According to rev-vdW-DF2, PdPtGe2 (Pmn21) (remark: doubtful: it includes the strain energy of another functional's geometry) has an excess enthalpy over a mechanical mixture of Pnma PtGe and Pnma PdGe of -11.88 meV/atom.